Computed values

r²SCAN+rVV10 predicts that a (001)-oriented surface of CuAg5Au6 [Immm, No. 71] (slab thickness = 18.2 Å) has a density of states within about 0.2 eV of the Fermi energy of 0.298 states/eV per atom. HSE06 predicts that a (10-10)-oriented surface of AcNaPo2 [R-3m, No. 166] (slab thickness = 8.3 Å) has a calculated bandgap of 1.7 eV. HISS predicts that a (010)-oriented surface of Sn2SrRb2Se4 [C2/m, No. 12] (slab thickness = 4.2 Å) has an E_vac − E_CBM of 3.1 eV. PBEsol predicts that Mn2N [P-31m] has a density of states within about 0.4 eV of the Fermi energy of 0.944 states/eV per atom, a spin polarization near the Fermi level of 6.95 % and a maximum spin magnetic moment on a single atom of 1.672 μB. Measurements on Mn2N (orthorhombic, Pbcn) find an ordered moment of 1.6 μB (for Mn, 120 K). MGGAC gives a (0001)-oriented surface of AgPd2Sc4 [R-3m, No. 166] (slab thickness = 7.4 Å) a vacuum work function of 2.8 eV. HSE06 gives Mo2As2P [Imm2, No. 44] a calculated bandgap of 0.0 eV. HSE06+D3(BJ) predicts that N substituting for S (site 2 of 5) in Hf2TaS5Te [P1] (1 in 20) (remark: doubtful: it includes the strain energy of another functional's geometry) has a substitutional energy of 0.5 eV. MS-B86bl predicts that the (10-10) surface of MgZrSb2 [P-3m1] (3.5 Å film) (remark: doubtful: it includes the strain energy of another functional's geometry) has a specific surface energy of 0.9 J m-2. r2SCAN gives PdNi3Si4 [I4mm, No. 107] a calculated bandgap of 0.0 eV. HSE06 gives NbCuK2S4 [Fddd, No. 70] a calculated minimum vertical band gap of 3.204 eV. r²SCAN+D3(BJ) predicts that InKI3 [R3, No. 146] has a ΔEf of -1.2 eV per atom. HSEsol gives a (100)-oriented surface of K3F2Br [Immm, No. 71] (slab thickness = 8.5 Å) a calculated bandgap of 4.9 eV. r2SCAN gives a slab cut parallel to the (001) plane of CrCaO3 (roughly 8 Å in thickness, outermost O sites occupied by S) a density of states within about 0.2 eV of the Fermi energy of 0.349 states/eV per atom, a spin polarization near the Fermi level of 100 % and a maximum spin magnetic moment on a single atom of 2.634 μB. LDA predicts that a neutral gallium vacancy (site 2 of 4) in Ga4N3P [R3m, No. 160] (32-atom simulation cell, with respect to the elemental phases) (remark: doubtful: it includes the strain energy of another functional's geometry) has an energy of formation of 4.8 eV. HSE12 gives Hf2Ni2Si3 [P21/m] a density of states within about 0.4 eV of the Fermi energy of 0.234 states/eV per atom. r2SCAN predicts that a neutral Ga-on-Al antisite in ZrGaAl2 [I4/mmm] (36-atom cell, from the pure elements) has an energy of formation of 0.0 eV. LDA predicts that silver-site platinum (next to 5 Ag and 7 Au) in Ag5Au7 [C2/m, No. 12] (1/15 substitution) (remark: doubtful: it includes the strain energy of another functional's geometry) has a substitutional energy of 0.1 eV. PBEsol gives calcium-site zirconium in CaSr5 [Pmmn, No. 59] (1/4 substitution) (remark: doubtful) a total spin magnetic moment of the cell of 7.945 μB. PBEsol predicts that F substituting for S in TiS [P63/mmc] (1 in 18) has a density of states within about 0.4 eV of the Fermi energy of 0.624 states/eV per atom. HSE06 predicts that a (0001)-oriented surface of Bi3Au2 [P63/mmc, No. 194] (slab thickness = 6.7 Å) (remark: doubtful) has a density of states within about 0.2 eV of the Fermi energy of 0.736 states/eV per atom. r²SCAN+D3(BJ)-ATM predicts that a neutral selenium vacancy (site 3 of 9) in ZrHf4SSe9 [P3m1, No. 156] (45-atom simulation cell) has a calculated largest eigenvalue gap in the neighborhood of the Fermi level of 0.532 eV and a calculated occupied-unoccupied gap of 0.000 eV. r2SCAN gives a (11-20)-oriented surface of CoAuS2 [P63/mmc, No. 194] (slab thickness = 8.3 Å) an E_vac − E_CBM of 5.5 eV. HSE06 gives the (100) surface of WSi2C3 [I-4m2] (4.7 Å film) a calculated minimum vertical band gap of 0.367 eV. r²SCAN+rVV10 predicts that sulfur-site phosphorus (site 5 of 5) in Zn7MgS5Se3 [P3m1, No. 156] (1/15 substitution) (remark: doubtful) has a total spin magnetic moment of the cell of 0.238 μB and a maximum spin magnetic moment on a single atom of 0.060 μB.